Simulation summary

C12H12O4 (space group C2/m), at 4.5 gigapascals | HSE06+D3 | calculated smallest direct gap 5.742 eV
molybdenum diarsenide (MoAs2) (space group Cmc21), +2% biaxial strain parallel to (001) | PBEsol+DMFT | largest lasting moment of a d shell in the paramagnet 0.097 μB | largest instantaneous moment of a d shell 1.743 μB | mass enhancement of the quasiparticles 1.118
Hf2PtNiGe2 (space group R3m) | r²SCAN | density 11.76 g/cm³ | mean distance to the nearest neighbour 2.539 Å | lattice constant a 4.226 Å | lattice constant c 20.72 Å | mean distance from the Hf site to its first shell of neighbours 2.740 Å
InNi3 (space group I4/mmm) | PET-OMat-S (machine-learned potential) | shear modulus (Hill average) 52.54 GPa | Young's modulus (Hill average) 141.7 GPa | elastic constant C11 204.8 GPa | elastic constant C12 119.9 GPa | elastic constant C13 141.8 GPa | elastic constant C33 187.3 GPa